DFT results

Ru9Pt in P-6m2, at 4.5 GPa
functional: r2SCAN meta-GGA
volume change: -1.325 %

KLaZr2O6 in P4/mmm, pressure: 5 GPa
functional: DFT (PBEsol)
volume change: -2.790 %

Nb5MoC3B3 in P3m1, at 2.5 GPa
functional: r2SCAN meta-GGA
volume change: -0.897 %

LaYCuS4 in I4mm, pressure: 20 GPa
functional: DFT (PBEsol)
volume change: -15.16 %